Computed values

When neutral interstitial N in trigonal In₄GaAlN₆ (P3, #143) (36-atom supercell) is calculated with r²SCAN, the net spin moment of the cell is 1.074 μB and the largest spin moment on one atom is 0.298 μB.
When Sc at the Ba position in cubic BZO (substituted fraction x = 1/8) is calculated with HSE (remark: doubtful), the net spin moment of the cell is 1 μB.